First-principles data

formula, symmetry, system, theory, result
monoclinic Au₂CdF₈, "C2/m, monoclinic", lattice fixed to that of MgAu₂F₈, r²SCAN+rVV10, mean distance to the nearest neighbour 1.944 Å; mean distance from the Cd site to its 6 nearest neighbours 2.185 Å
orthorhombic Mg₄NiRh, "Cmmm, orthorhombic", "(010) plane strained biaxially by -3%, remaining dimensions unchanged", DFT (r2SCAN), mean distance to the nearest neighbour 2.582 Å; shortest distance from Rh to its first shell of neighbours 2.588 Å; longest distance from Rh to its first shell of neighbours 2.629 Å
triclinic Al₃As₄Cd₄GaO₄, "P1, triclinic", lattice fixed to that of Mg₄Al₃GaAs₄O₄, DFT (r2SCAN), mean distance to the nearest neighbour 2.017 Å; mean distance from the Cd site to its 3 nearest neighbours 2.184 Å
Lu2ZnTiO6, R-3, on the lattice of La2ZnTiO6, DFT (r2SCAN), mean distance to the nearest neighbour 2.046 Å; mean distance from the Lu site to its 3 nearest neighbours 2.203 Å
tetragonal BInN₂, "P4̄m2, tetragonal", "+3% strain along the [001] axis, no transverse cell relaxation", DFT (r2SCAN), mean distance to the nearest neighbour 1.802 Å; shortest distance from B to its first shell of neighbours 1.688 Å; longest distance from B to its first shell of neighbours 1.688 Å
rhombohedral AsGa₂In₃Sb₄, "R3m, rhombohedral", "-2.25% strain along the [0001] axis, no transverse cell relaxation", DFT (r2SCAN), mean distance to the nearest neighbour 2.647 Å; shortest distance from In to its first shell of neighbours 2.686 Å; longest distance from In to its first shell of neighbours 2.807 Å
thortveitite-type In2Ge2O7, C2/m, +2.4% shear strain between [100] and [010], hybrid DFT (HSE06), mean distance to the nearest neighbour 1.810 Å; shortest distance from Ge to its first shell of neighbours 1.724 Å; longest distance from Ge to its first shell of neighbours 1.754 Å
ZrSe2, C2/m, on the lattice of ZrS2, DFT (r2SCAN), mean distance to the nearest neighbour 2.619 Å; mean distance from the Se site to its 3 nearest neighbours 2.628 Å
tetragonal Ni₂RuY₃, "P4/mmm, tetragonal", lattice fixed to that of Y₃RuAu₂, DFT (r2SCAN), mean distance to the nearest neighbour 3.015 Å; mean distance from the Ni site to its 14 nearest neighbours 3.258 Å
Mg3Cu2Ag3, P-62m, on the lattice of Mg3Pd2Ag3, DFT (r2SCAN), mean distance to the nearest neighbour 2.736 Å; mean distance from the Cu site to its 11 nearest neighbours 2.774 Å
tetragonal AlFe₂Si, "P4/mmm, tetragonal", "(100) plane strained biaxially by -3.6%, remaining dimensions unchanged", DFT (r2SCAN), mean distance to the nearest neighbour 2.333 Å; shortest distance from Al to its first shell of neighbours 2.392 Å; longest distance from Al to its first shell of neighbours 2.777 Å
tetragonal BrIORb₄, "I4mm, tetragonal", lattice fixed to that of K₄OBrI, DFT (r2SCAN), mean distance to the nearest neighbour 2.848 Å; mean distance from the Rb site to its first shell of neighbours 2.620 Å
rhombohedral C₂MoV, "R3m, rhombohedral", lattice fixed to that of TiMoC₂, DFT (r2SCAN), mean distance to the nearest neighbour 2.140 Å; mean distance from the V site to its 6 nearest neighbours 2.143 Å
orthorhombic PdY, "Cmcm, orthorhombic", lattice fixed to that of YNi, DFT (r2SCAN), mean distance to the nearest neighbour 2.771 Å; mean distance from the Pd site to its 9 nearest neighbours 2.859 Å
monoclinic As₂Ba₃Br₃PSr₃, "Cm, monoclinic", "(010) plane strained biaxially by +3.6%, remaining dimensions unchanged", DFT (r2SCAN), mean distance to the nearest neighbour 3.218 Å; shortest distance from Ba to its first shell of neighbours 3.195 Å; longest distance from Ba to its first shell of neighbours 3.660 Å
rhombohedral ordered Ga₀.₅Al₀.₅N, "R3̄m, rhombohedral", "+2.25% strain along the [0001] axis, no transverse cell relaxation", DFT (r2SCAN), mean distance to the nearest neighbour 2.071 Å; shortest distance from Al to its first shell of neighbours 2.049 Å; longest distance from Al to its first shell of neighbours 2.061 Å
rhombohedral AsCa₂PS₆, "R3, rhombohedral", "(0001) plane strained biaxially by +1%, remaining dimensions unchanged", HSE06+D3, mean distance to the nearest neighbour 2.242 Å; shortest distance from Ca to its first shell of neighbours 2.847 Å; longest distance from Ca to its first shell of neighbours 2.917 Å
monoclinic PdTe₅, "P2/m, monoclinic", shear strain of +1.8% between the [100] and [010] directions, DFT (r2SCAN), mean distance to the nearest neighbour 2.786 Å; shortest distance from Te to its first shell of neighbours 2.712 Å; longest distance from Te to its first shell of neighbours 3.511 Å
monoclinic Cd₂PbSe₄Zn, "Pm, monoclinic", "(001) plane strained biaxially by +2.4%, remaining dimensions unchanged", hybrid DFT (HSE06), mean distance to the nearest neighbour 2.627 Å; shortest distance from Zn to its first shell of neighbours 2.469 Å; longest distance from Zn to its first shell of neighbours 2.631 Å
tetragonal CaZn, "P4/mmm, tetragonal", lattice fixed to that of EuZn, DFT-PBEsol, mean distance to the nearest neighbour 3.160 Å; mean distance from the Ca site to its 8 nearest neighbours 3.160 Å
monoclinic ordered Zr₀.₅Ti₀.₅Te₂, "C2/m, monoclinic", "+2.4% strain along the [100] axis, no transverse cell relaxation", rVV10, mean distance to the nearest neighbour 2.852 Å; shortest distance from Zr to its first shell of neighbours 2.917 Å; longest distance from Zr to its first shell of neighbours 2.924 Å
In2SnS, I-42d, on the lattice of In2SnSe, DFT (r2SCAN), mean distance to the nearest neighbour 2.757 Å; mean distance from the S site to its 4 nearest neighbours 2.730 Å
Ca4AsSeSCl, I-4m2, "+1% uniaxial strain along [100], other dimensions held", DFT (r2SCAN), mean distance to the nearest neighbour 2.871 Å; shortest distance from Se to its first shell of neighbours 2.920 Å; longest distance from Se to its first shell of neighbours 3.041 Å
tetragonal As₂Ga₆P₃Sb, "P4̄m2, tetragonal", lattice fixed to that of In₆P₃As₂Sb, DFT (r2SCAN), mean distance to the nearest neighbour 2.611 Å; mean distance from the Ga site to its 4 nearest neighbours 2.635 Å
Y2RuZn2, I4/mmm, on the lattice of Sc2RuZn2, DFT (r2SCAN), mean distance to the nearest neighbour 2.690 Å; mean distance from the Y site to its 14 nearest neighbours 3.012 Å
orthorhombic AgCoInPd, "Pmmm, orthorhombic", lattice fixed to that of PtPdAgIn, DFT (r2SCAN), mean distance to the nearest neighbour 2.817 Å; mean distance from the Co site to its 12 nearest neighbours 2.869 Å
rhombohedral HfPt₂Se₆, "R3̄, rhombohedral", lattice fixed to that of HfPt₂S₆, r²SCAN+D3(BJ), mean distance to the nearest neighbour 2.512 Å; mean distance from the Se site to its 3 nearest neighbours 2.541 Å
tetragonal Fe₆SiZn, "P4/mmm, tetragonal", lattice fixed to that of Fe₆SnSi, DFT-PBEsol, mean distance to the nearest neighbour 2.466 Å; mean distance from the Zn site to its 14 nearest neighbours 2.669 Å
orthorhombic Pt₂Ta, "Cmcm, orthorhombic", shear strain of +4.5% between the [001] and [100] directions, DFT (r2SCAN), mean distance to the nearest neighbour 2.690 Å; shortest distance from Pt to its first shell of neighbours 2.690 Å; longest distance from Pt to its first shell of neighbours 3.189 Å
orthorhombic Ca₂O₃V, "Immm, orthorhombic", "+1.6% strain along the [010] axis, no transverse cell relaxation", hybrid DFT (HSE06), mean distance to the nearest neighbour 2.260 Å; shortest distance from O to its first shell of neighbours 2.220 Å; longest distance from O to its first shell of neighbours 2.402 Å
hexagonal B₈Ta₃Zn, "P6/mmm, hexagonal", lattice fixed to that of MgTa₃B₈, DFT (r2SCAN), mean distance to the nearest neighbour 1.995 Å; mean distance from the Zn site to its 12 nearest neighbours 2.523 Å
tetragonal Mg₂Sn₂Sr, "I4/mmm, tetragonal", "+2.4% strain along the [110] axis, no transverse cell relaxation", DFT (r2SCAN), mean distance to the nearest neighbour 3.061 Å; shortest distance from Sr to its first shell of neighbours 3.670 Å; longest distance from Sr to its first shell of neighbours 3.925 Å